Hf2ZrCo2Si3 [#63] / r2SCAN / magnitude of CQ(Zr) 17.2 MHz / highest pure quadrupole resonance frequency of zirconium 4.67 MHz / EFG Vzz (Co) 3.21 ×10²¹ V/m² / η of the EFG at Co 0.72 / magnitude of CQ(Co) 32.6 MHz / highest pure quadrupole resonance frequency of cobalt 6.59 MHz
TlBi2PuO8 [#12] / r2SCAN / hole effective mass along the b axis 0.80 m_0 / hole mass 9° off the ab-plane normal 1.2 m_0 / m* of holes at 9° from the a-axis 4.4 m_0